compound	space group	functional	remark	highest optical phonon frequency at Γ [1/cm]
triclinic BrCl2I3Y2	P1	PET-OMat-S+D3(BJ) (machine-learned potential)	without LO-TO splitting	253